First-principles data

bare Ru(10$\bar{1}$0) surface, aniline adsorbed, in-plane cell area 0.92 nm², pressure of the gas 10 Pa by transition-state theory on optB88-vdW//r²SCAN+rVV10 (remark: not checked against measurements; its electronic state is in doubt; r2SCAN+rVV10's magnetism here may be an artefact) -> log10(equilibrium coverage) of the molecularly adsorbed species at 250 °C, as a fraction of sites and with reactions neglected 0.0